Relaxed structures from a DFT study of the gas-phase ligand exchange Ta(CH3O)5 + AlCl3 → Ta(CH3O)4Cl + Al(CH3O)Cl2

They can include metastable forms and fragments. Learned potentials proposed many of the starting structures.

The products' complex (1 Al, 5 C, 3 Cl, 15 H, 5 O and 1 Ta atoms, singlet), relaxed in ωB97X-D3(BJ):
30
pbc="F F F"
Ta 0.262 -0.262 -0.434
C 0.58 -0.903 2.68
H 1.397 -0.174 2.791
H 0.017 -0.97 3.623
H 0.992 -1.892 2.433
O -0.296 -0.491 1.631
C 1.102 1.413 -2.962
H 1.813 0.906 -3.634
H 1.648 2.139 -2.337
H 0.352 1.941 -3.572
O 0.465 0.46 -2.147
C 3.085 -1.568 0.048
H 3.487 -0.625 0.454
H 3.634 -1.833 -0.87
H 3.219 -2.375 0.786
O 1.719 -1.419 -0.248
C -2.307 -2.11 -0.573
H -2.345 -2.494 0.459
H -3.101 -1.356 -0.694
H -2.478 -2.938 -1.279
O -1.051 -1.532 -0.827
C -1.575 2.348 -0.589
H -0.72 3.017 -0.41
H -1.706 2.188 -1.669
H -2.489 2.801 -0.177
O -1.344 1.088 0.042
Al -1.555 0.773 1.794
Cl -3.452 -0.037 2.232
Cl 1.649 1.526 0.424
Cl -1.003 2.381 3.024

An intermediate (1 Al, 5 C, 3 Cl, 15 H, 5 O and 1 Ta atoms, singlet), relaxed in ωB97X-D3(BJ):
30
pbc="F F F"
Ta -0.524 -0.135 0.125
C -2.206 2.388 -0.127
H -1.832 2.658 0.875
H -3.279 2.148 -0.056
H -2.078 3.245 -0.807
O -1.502 1.277 -0.641
C 1.539 1.642 -1.474
H 1.007 1.216 -2.338
H 1.105 2.623 -1.23
H 2.603 1.761 -1.728
O 1.4 0.774 -0.346
C 0.192 0.826 3.116
H -0.64 0.903 3.834
H 0.801 1.742 3.161
H 0.83 -0.029 3.393
O -0.322 0.649 1.823
C -2.41 -2.563 0.233
H -2.116 -3.39 0.901
H -3.509 -2.48 0.236
H -2.069 -2.788 -0.792
O -1.846 -1.358 0.692
C 0.639 -1.873 -2.282
H 0.935 -2.793 -1.752
H 0.118 -2.146 -3.214
H 1.557 -1.316 -2.535
O -0.208 -1.095 -1.48
Al 2.725 -0.152 0.394
Cl 1.398 -1.765 1.086
Cl 3.617 0.848 2.014
Cl 4.076 -0.815 -1.082
